Calculated properties

| crystal | space group | system | method | density of states within about 0.4 eV of the Fermi energy [states/eV per atom] |
|---|---|---|---|---|
| InBi2Te4 | R-3m, no. 166 | neutral Te-on-In antisite defect, 28-atom cell | MS-B86bl | 0.355 |